Simulation summary

ordered Sn0.5Ge0.25Si0.25 in P-4m2, -0.5% biaxial strain in the (001) plane | TASK | theoretical bandgap energy: 0.56 eV
BeCd3S2Se2 in R3m, +1% biaxial strain in the (10-10) plane, other dimensions held | r2SCAN (remark: doubtful) | static εr: 10.1
H2As2ZrO6 in P-3m1 | LDA | heat of formation: -1.66 eV atom⁻¹
Ti5In in P-62m, +0.5% biaxial strain in the (0001) plane | SevenNet-l3i5 (machine-learned potential) | E_strain: 0.296 meV atom⁻¹ | ⟨σ∥⟩ (tension positive): 0.541 GPa
Ag2 Se2 Sr1 in P-3m1 | vdW-DF2 | theoretical minimum direct band gap: 0.359 eV
Co1 Mn1 N2 Zn6 in I4/mmm | r2SCAN (remark: doubtful: the cell isn't fully relaxed) | electronic DOS in a window of about ±0.4 eV centered on the Fermi energy: 0.410 states/eV per atom | spin polarisation in the vicinity of the Fermi level: -20.43 % | maximum spin magnetic moment on a single atom: 2.991 Bohr magnetons | Zn3CoN–MnZn3N mixing energy (P4/mmm endmembers as reference): 26.86 meV atom⁻¹
H1 Na2 Rb1 Te1 in P4/mmm | PBEsol | hole effective mass (harmonic mean over directions): 0.619 m₀ | isotropic shear modulus μ (Hill approximation): 12.46 GPa | VRH Young's modulus: 31.04 GPa | elastic stiffness coefficient c11: 37.04 GPa | elastic stiffness coefficient c12: 22.81 GPa
Na2 Rb2 S3 Se1 Zr1 in P1, on the lattice of Cs2Na2ZrS3Se | PBEsol | frequency of the lowest Γ-point optical mode (negative values denote imaginary frequencies): 35.74 cm-1 | average electronic part of the relative permittivity: 3.069 | mean long-wavelength refractive index: 1.752
Al3 Ir1 Ni1 Rh1 Zr3 in P-6 | PET-OMat-S (machine-learned potential) | frequency of the lowest Γ-point optical mode (negative values denote imaginary frequencies): 114.4 cm-1
Cu1 Ti4 in I4/m | PBEsol | frequency of the lowest Γ-point optical mode (negative values denote imaginary frequencies): 95.79 cm-1
Ba1 Lu2 Se6 Sr1 in Cm | r2SCAN+D3(BJ) | hole effective mass (harmonic mean over directions): 0.759 m₀
Ba1 Cl6 Na2 Sn1 in R3 | r2SCAN+rVV10 | cell volume per atom: 28.0 Å³ per atom